First-principles data

crystal	space group	method	remark	formation enthalpy [eV per atom]
Ti₄Al₂CN	P-3m1, trigonal	rev-vdW-DF2	doubtful: it includes the strain energy of another functional's geometry	-1.02